Simulation summary

Calculations on the ZnO2(110) surface (Pa-3, No. 205) (8.6-Å-thick slab) with PBEsol+U yield a CBM depth below vacuum of 3.9 eV. With PBEsol, we obtain for Ge substituting for As (site 3 of 3) in Sc6PAs5 (C2/m) (1 in 20) an average DOS within approximately ±0.4 eV of the Fermi level of 0.186 states/eV per atom.